Ge-I, antimony–vacancy pair (E center), at the measured lattice, charge 0, spin 1/2, about Cs symmetry, nucleus: Ge with 3 Ge at 2.47 to 2.57 Å, 3.64 Å from the atom with the most spin, mean of 2 alike | hybrid DFT (HSE06) (remark: the isotropic part lacks core polarization) | principal ⁷³Ge hyperfine value (smallest in size) -12.3 MHz | principal ⁷³Ge hyperfine value (middle in size) -13.1 MHz | principal ⁷³Ge hyperfine value (largest in size) -14.0 MHz
zinc-blende SiGe in F-43m, Co on Si's site, an ordered alloy, charge -2, spin 3/2, about Td symmetry, nucleus: Ge with 4 Si at 2.39 to 2.41 Å, 6.05 Å from the atom with the most spin, mean of 12 alike | hybrid DFT (HSE06) (remark: the isotropic part lacks core polarization) | principal ⁷³Ge hyperfine value (smallest in size) -1.80 MHz | principal ⁷³Ge hyperfine value (middle in size) -1.83 MHz | principal ⁷³Ge hyperfine value (largest in size) -2.35 MHz
alpha-quartz GeO$_2$ in P3$_1$21, no. 152, fluorine at the oxygen position next to yttrium at the germanium position, charge +1, spin 1/2, about C1 symmetry, nucleus: Ge with 4 O at 1.73 to 1.80 Å, 1.8 Å from the atom with the most spin | hybrid DFT (HSE06) (remark: the isotropic part lacks core polarization) | principal ⁷³Ge hyperfine value (smallest in size) 21.1 MHz | principal ⁷³Ge hyperfine value (middle in size) 21.3 MHz | principal ⁷³Ge hyperfine value (largest in size) 22.6 MHz
wurtzite AlN in P6$_3$mc, no. 186, germanium at the aluminum position next to a nitrogen interstitial, charge +1, spin 1/2, about Cs symmetry, nucleus: Ge with 4 N at 1.83 to 1.86 Å, part of the defect, 1.83 Å from the atom with the most spin | hybrid DFT (HSE06) (remark: the isotropic part lacks core polarization) | principal ⁷³Ge hyperfine value (smallest in size) 12.5 MHz | principal ⁷³Ge hyperfine value (middle in size) 12.5 MHz | principal ⁷³Ge hyperfine value (largest in size) 14.0 MHz